DFT results

YHf5N6 (C2/m), neutral N vacancy (site 2 of 2), 36-atom cell / HSE06 / DOS within ~0.4 eV of EF 0.258 states/eV per atom